Crystal	Symmetry	Case	Method	Remark	Result
Ta₄RhCo	P4/mcc	-	PET-OMat-S (machine-learned potential)	-	lowest optical phonon frequency at Γ (imaginary shown as negative) 77.16 1/cm
α-Pt₂Si	-	zinc-on-platinum substitution, 1 out of 16	MS-PBEl	-	density of electronic states g(E) within roughly 0.4 eV on either side of the Fermi level 0.315 states/eV per atom
MnCoFe₄Pt₂Pd₂Ni₂	Pm	-	MACE-MPA-0 (machine-learned potential)	-	ΔH_f -0.03 eV/atom
NaLaSe₂	R3̄m	-	hybrid DFT (HSE06)	-	theoretical band gap E_g 2.90 eV
Ga₇AlN₅As₃	P3m1	tin-on-gallium substitution (next to 1 N), 1 out of 14	PET-OMAD-S (machine-learned potential)	-	substitutional energy 1.66 eV
ZrW₆B₇	C2/c	long dopant–dopant distance	r²SCAN+SOC	-	density of electronic states g(E) within roughly 0.4 eV on either side of the Fermi level 0.340 states/eV per atom
WTi3Mo2C6	C2/m	-	DFT-PBEsol	-	volume per atom 10.0 A^3/atom
YMn₂Ge₂	I4/mmm	(100) facet, film 7.8 angstroms in thickness	BEEF-vdW	-	E_vac − E_F 4.38 eV
PtCu6Zn	P-6m2	Ag substituting for Cu (site 1 of 2), 1 in 18	DFT-PBEsol	-	density of electronic states g(E) within roughly 0.4 eV on either side of the Fermi level 0.347 states/eV per atom
In₄Sn₅	C2/m	(010) facet, film 7.2 angstroms in thickness	HSEsol	doubtful	density of electronic states g(E) within roughly 0.2 eV on either side of the Fermi level 0.259 states/eV per atom
BiSF	P6₃mc	neutral missing fluorine atom, 24-atom simulation cell	DFT (r2SCAN)	doubtful: the moment doesn't fit the electron count, so bands are partly filled on this k-mesh	theoretical width of the largest electronic gap close to E_F 0.759 eV; theoretical highest occupied to lowest unoccupied eigenvalue gap 0.000 eV
ScSb3Se4Te2	P1	neutral Te vacancy (site 1 of 2), 30-atom cell, from the pure elements	OFR2	doubtful: it includes the strain energy of another functional's geometry	formation enthalpy 1.44 eV
BaMg2AgGa	I4mm	neutral Ba vacancy, 25-atom cell	DFT (r2SCAN)	-	avg. 1NN radial relaxation around the defect (+ outward, − inward) -0.035 Å; maximum host-atom displacement 0.144 Å
Sn2Pt3S2Se8	P3m1	P substituting for S (next to 3 Pt), 1 in 6	rVV10	-	substitutional energy 0.43 eV
YTaGe	I4/mmm	neutral germanium-on-tantalum antisite defect, 30-atom simulation cell	hybrid DFT (HSE06)	-	density of electronic states g(E) within roughly 0.4 eV on either side of the Fermi level 0.610 states/eV per atom
YMo6Se8	R-3	-	GFN1-xTB (tight binding)	-	density of electronic states g(E) within roughly 0.4 eV on either side of the Fermi level 0.873 states/eV per atom
BaNi₂Ga₂	I4/mmm	neutral boron in an interstitial position, 25-atom supercell, elemental reference states	hybrid DFT (HSE06)	doubtful: it includes the strain energy of another functional's geometry	formation enthalpy 0.10 eV
CsCl₂	I4/mmm	neutral argon in an interstitial position, 30-atom simulation cell	B1WC	-	theoretical width of the largest electronic gap close to E_F 3.502 eV; theoretical highest occupied to lowest unoccupied eigenvalue gap 3.502 eV
Cs₂ThCl₆	Fm3̄m	-	hybrid DFT (HSE06)	-	theoretical minimum vertical band gap 6.618 eV
CuInSTe	Cc	(010) facet, film 12.4 angstroms in thickness	DFT-PBEsol	-	surface energy σ 0.39 J m-2
PdZrAs₂	P4/nmm	(100) facet, film 9.7 angstroms in thickness	optB88-vdW	doubtful: it includes the strain energy of another functional's geometry	surface energy σ 1.33 J m-2
Y5SnS4	I4/m	-	r²SCAN+D3(BJ)-ATM	-	ΔH_f -2.06 eV/atom
ordered Hf₀.₂₅Zr₀.₇₅CoNiIn	P4̄3m	-	DFT (LDA)	-	net magnetic moment μ 0.13 μ_B/atom
Pd₅Ag	-	(010) slab, around 12 angstroms thick, outermost palladium swapped out for platinum	DFT (r2SCAN)	-	density of electronic states g(E) within roughly 0.2 eV on either side of the Fermi level 1.379 states/eV per atom